## the reaction Ru(CH3)Cp(CO)2* → Ru(CH3)(CO)2* + (Cp)* on Ru(0001) precovered with 7.5 NH per nm², 1.59 nm² cell
RPBE//rev-vdW-DF2 results
remark: the layer has a lower arrangement that the search missed; DFT didn't follow the whole path; an earlier saddle may be higher; the reactant is unbound in this method, so this means little
transition-state energy relative to the adsorbed reactant: 2.03 eV

## one V atom on free-standing monolayer 1H-WSe2 with a vacancy of one W and all its six Se neighbours
HSE06+rVV10 on r2SCAN+rVV10 geometries results
remark: not checked against measurements; the empty opening is metastable; leaving the opening costs more
barrier to cross the sheet from its landing position: 1.09 eV

## zinc selenide (ZnSe), As on the Zn site (As$_{\mathrm{Zn}}$), N$_{defect}$ = 1e20 cm^-3, charge state +1, free-carrier scattering omitted
HSE06 (partly with r2SCAN force constants) + T-matrix and Boltzmann transport results
remark: the same calculation in r2SCAN missed its lab check on dopants that give free carriers; from a small supercell, whose images affect the defect strongly
mean phonon-defect scattering rate τ⁻¹ at 0.5 THz from the mass perturbation V$_M$ alone: 0.00041 ns⁻¹
mean phonon-defect scattering rate τ⁻¹ at 1 THz from the mass perturbation V$_M$ alone: 0.0098 ns⁻¹
mean phonon-defect scattering rate τ⁻¹ at 1.5 THz from the mass perturbation V$_M$ alone: 0.11 ns⁻¹
mean phonon-defect scattering rate τ⁻¹ at 2 THz from the mass perturbation V$_M$ alone: 0.87 ns⁻¹
mean phonon-defect scattering rate τ⁻¹ at 3 THz from the mass perturbation V$_M$ alone: 1.0 ns⁻¹

## amorphous Al$_2$O$_3$ with 14.4 HCl nm⁻² adsorbed on the clean surface, lateral cell area of 1.11 nm²
r2SCAN+rVV10 results
remark: a rebuilt layer, which a real surface needn't reach; from a provisional projection; one patch of a glass that a learned potential made
⟨ICOHP⟩ of intact Al–O back bonds before modification (lifted surface Al bearing 3 added Cl): -6.80 eV
avg. intact Al-O back-bond ICOHP (after modification, lifted surface Al bonded to 3 added Cl): -4.78 eV

## gallium nitride (GaN), complex of a N monovacancy and In on the Ga site (V$_{\mathrm{N}}$–In$_{\mathrm{Ga}}$), charge +2, spin 1/2, about Cs symmetry, nucleus: Ga with 4 N at 1.92 to 1.95 Å, 3.22 Å from the atom with the most spin
hybrid DFT (HSE06) results
remark: rough, as it's sensitive to the k-mesh; the isotropic part lacks core polarization
⁶⁹Ga principal hyperfine coupling constant (smallest in magnitude): 22.0 MHz
gallium-69 hyperfine parameter along the principal axis of second-strongest coupling: 22.3 MHz
⁶⁹Ga principal hyperfine coupling constant (largest in magnitude): 24.8 MHz

## α-cristobalite SiO2(101) with 4.9 single silanols per nm², band of the O-H stretch of weakly hydrogen-bonded OH bonded to Si (one mode per cell) at the reacting site after the step O-HfCl3* + MeNH2 → O-HfCl2(NHMe)* + HCl (earlier: HfCl4 binds at O-H and loses Cl as HCl), 1.6 nm² cell
r2SCAN+rVV10 results
remark: the product may have lower forms
d$_{avg}$ of the bonds involved in the stretching mode: 0.962 angstrom
axial component of the bond's Cartesian interatomic force constant: 49.4 eV/Å²
HB length (H...Cl): 2.61 angstrom

## W substituting for Hf at the 180° domain wall on (100) in ferroelectric orthorhombic (Pca2_1) HfO$_2$, same tetragonal distortion in both domains, no polar-layer offset, q = +2, defect at nonpolar parent coordinates (0, 0, 0), 51 Å² of DW per defect, DW motion without O leaving its cation tetrahedron
r2SCAN on r2SCAN+rVV10 geometries results
remark: not checked against measurements; depends on the cell's width
domain-wall motion barrier without the defect, for the same wall area: 0.321 eV

## Si-site C near the boundary between SiO$_2$ and polar-face 4H-SiC, a-SiO$_2$/4H-SiC(000$\bar{1}$) C-face, interface 2, 1.3 Å into the a-SiO$_2$, site bonded to 4 O
HISS results
remark: one site in one model; the same calculation in HSE06 missed its lab check
effective electron correlation energy, U_eff, of the defect in charge state +1: -0.25 eV

## polar o-HfO$_2$ co-doped on the cation sublattice with Y (6.25%) and Nb (6.25%), (001) film, +2% biaxial strain, Hf$_{28}$Y$_2$Nb$_2$O$_{64}$ SQS cell, homogeneous polarization switching via Pbcm with O crossing the cation planes
r2SCAN+rVV10 results
remark: not checked against measurements
barrier height for polarization switching: 163.4 meV per formula unit
energy difference between the reversed and initial states at fixed dopant positions: 1.2 meV per formula unit
P$_s$ along c (ΔP/2): 71.1 μC/cm²

## initially bare hexagonal La$_2$O$_3$(0001) after adsorption of 7.5 HBr per nm², removal of one surface atom as H2O(g), lateral cell area of 1.20 nm²
r2SCAN+rVV10 results
remark: not checked against measurements; a rebuilt layer, which a real surface needn't reach; an upper bound
ΔE$_{removal}$ at the most favorable site found, with any ligands drawn from the surface: 1.92 eV

## Rh(acac)3* → Rh(acac)2* + acac* on B-precovered Rh(111) (23.5 B/nm²), 1.57 nm² cell, acac: acetylacetonate
rev-vdW-DF2 results
remark: this method missed its lab check on clean surfaces' barriers; the layer has a lower arrangement that the search missed; the surface itself rearranges; the search may have missed a lower arrangement of the layer; DFT didn't follow the whole path; it binds differently on the clean surface; the clean surface's value is doubtful
change in apparent activation energy relative to the clean surface, both measured from the gas phase: 0.99 eV

## InGaZnO$_4$:Ta (R3m) at a doping concentration of 4.9×10²⁰ cm⁻³ (4% of In replaced), Ga and Zn ordered into separate layers, periodic impurities in the neutral charge state, lattice vectors from r2SCAN before doping, SOC off
LAK on r2SCAN geometries results
remark: the same calculation in HSE06 missed its lab check
calculated host band gap change from the same number of free electrons alone (jellium countercharge, no dopant atoms): 0.012 eV
optical band gap widening (undoped host, same electron concentration, jellium background): 1.133 eV
Drude effective mass of the pure host with as many conduction electrons on a homogeneous positive background: 0.415 m₀
Drude plasma frequency of the pristine host with the same electron concentration and a uniform compensating background: 1.81 eV

## amorphous indium gallium oxide with an atomic In:Ga ratio of 1:1, O atom (bonded to 2 In and 1 Ga; 2.60 Å from the defect) at interstitial H (charge -1; as a hydroxyl; nearest metals Ga at 2.3 Å, Ga at 2.6 Å, In at 2.6 Å, Ga at 2.7 Å and In at 2.7 Å)
DFT (r2SCAN) results
remark: such values missed their lab check; a learned potential made the glass; metals trap two of the electrons, and in HSE06 such forms are almost never as stable as charge +1; includes a lasting rearrangement of the glass
¹⁷O quadrupolar coupling constant C_Q: 3.65 MHz
EFG asymmetry parameter η: 0.45

## Si2N2O (Cmc21), B on Si's site next to N on O's site, in its lowest form at each charge
DFT (r2SCAN) results
remark: not checked against measurements
relaxation volume for q = +1, E$_F$ at the VBM: -2.9 Å³
relaxation volume at charge +1, Fermi level at the bottom of the conduction band: 7.7 Å³

## monoclinic HfO2 (P21/c), Ta on Hf's site next to interstitial N, charge +1, spin 1/2, about C1 symmetry, nucleus: Ta with 7 O at 2.00 to 2.27 Å and 1 N at 2.10 Å, part of the defect, 2.1 Å from the atom with the most spin
PBEsol on HSE06 geometries results
remark: this charge is never the stable one
integrated spin magnetization in the atom's Voronoi volume: -0.014 electrons

## bare β-Ga$_2$O$_3$ (010) surface, As atom (in AsH2; bonded to 2 H, and to 2 Ga of the surface) of reacted AsH3 (split into AsH2 (on Ga) and H (on O)), surface concentration Γ = 0.73 nm⁻²
r2SCAN ΔSCF on r2SCAN+rVV10 geometries results
remark: not checked against measurements; the surface is metastable, as it has a lower form; other products may be lower
As 3d5/2 XPS peak shift in binding energy, referenced to As with 3 bonded H neighbours in AsH$_3$ vapour: -0.63 eV
As 3d5/2 XPS shift due to initial-state effects, relative to As with 3 bonded H neighbors in AsH$_3$ vapor: 1.56 eV
final-state term of ΔBE(As 3d5/2) vs. gas-phase AsH$_3$ (reference As bonded to 3 H): -2.19 eV